First-principles data

[r2SCAN with HSE06's shift] a-In–Sb–Te–Se (17 at.% In, 26 at.% Sb, 30 at.% Te and 27 at.% Se) (remark: a learned potential made the glass): refractive index at 1550 nm = 3.872
[r2SCAN with HSE06's shift] a-Ge–Si–Te–Se (40 at.% Ge, 21 at.% Si, 21 at.% Te and 18 at.% Se) (remark: a learned potential made the glass): refractive index at 1550 nm = 4.017
[r2SCAN with HSE06's shift] amorphous As26Ge14S60 (remark: a learned potential made the glass): refractive index at 1550 nm = 2.301
[r2SCAN with HSE06's shift] a-Ge–As–Sb–Se (14 at.% Ge, 11 at.% As, 5 at.% Sb and 70 at.% Se) (remark: a learned potential made the glass): refractive index at 1550 nm = 2.655
[r2SCAN with HSE06's shift] a-Ge–As–Sb–Se (12 at.% Ge, 18 at.% As, 25 at.% Sb and 45 at.% Se) (remark: a learned potential made the glass): refractive index at 1550 nm = 3.508
[r2SCAN with HSE06's shift] a-Ge–Sb–Te–S (43 at.% Ge, 6 at.% Sb, 23 at.% Te and 28 at.% S) (remark: a learned potential made the glass): refractive index at 1550 nm = 3.951
[r2SCAN with HSE06's shift] a-Ge–Si–Sb–Te (12 at.% Ge, 19 at.% Si, 22 at.% Sb and 47 at.% Te) (remark: a learned potential made the glass): refractive index at 1550 nm = 4.299
[r2SCAN with HSE06's shift] amorphous As30Sb24Te26Se20 (remark: a learned potential made the glass): refractive index at 1550 nm = 4.079